[r²SCAN] Li12Bi3Sb in Pm-3m, no. 221: mean electron effective mass = 0.34 electron masses
[r²SCAN] Be2Cd3S3Te2 in R3m, no. 160: mean electron effective mass = 0.18 electron masses
[HSE06] Cs2Rb2BeAsP in R3m, no. 160: mean electron effective mass = 0.29 electron masses
[LDA] MgZnSe2 in Pmn21, no. 31: mean electron effective mass = 0.14 electron masses
[PBEsol] Cs2SrMnI4Br2 in I4/mmm, no. 139 (remark: doubtful): mean electron effective mass = 1.57 electron masses
[rSCAN] B2NP in Pmn21: mean electron effective mass = 0.61 electron masses
[mTASK] SiSbSe3 in R-3: mean electron effective mass = 0.23 electron masses
[PBEsol] Cs2ScInTe4 in C2, no. 5: mean electron effective mass = 0.48 electron masses
[optB88-vdW] Li2CdSiSe3Te in Cm, no. 8: mean electron effective mass = 0.18 electron masses
[TASK] K2MoF5 in P4/mmm, no. 123 (remark: not the ground state; doubtful): mean electron effective mass = 0.79 electron masses
[r²SCAN+D3(BJ)] SrCaAlTaO6 in F-43m, no. 216: mean electron effective mass = 0.80 electron masses
[PBEsol] Cd2PbS2Te in I-4m2, no. 119: mean electron effective mass = 0.33 electron masses
[PBEsol+SOC] K2Ca2AsP in P-4m2, no. 115: mean electron effective mass = 0.22 electron masses
[r²SCAN] NaScGeO4 in I-4: mean electron effective mass = 0.57 electron masses
[LDA] Al3AsSb2 in Imm2, no. 44: mean electron effective mass = 0.36 electron masses
[HSE06] Ga2AlB2P5 in Cm, no. 8: mean electron effective mass = 0.34 electron masses